low-density amorphous structure of InGaZnO4 at 4.75 grams per cubic centimetre, In atom (bonded to 5 O; to 6 O without the defect; 2.42 Å from the defect) at an O vacancy (charge 0; the missing O was bonded to 2 In and 1 Ga; nearest metals Ga at 1.9 Å, In at 1.9 Å, In at 2.4 Å, Zn at 3.3 Å and Zn at 3.4 Å) / LAK on r2SCAN geometries (remark: such values missed their lab check, which had only other elements; a learned potential made the glass; the structure isn't a minimum in HSE06) / C_Q(¹¹⁵In): 180 MHz
gaseous Co(tBu-dad)2, tBu-dad: 1,4-di-tert-butyl-1,4-diazabutadiene / ωB97M-V//PBE0-D3(BJ) (remark: spin-contaminated) / energy of the broken-symmetry quartet relative to the doublet: 27.9 kJ/mol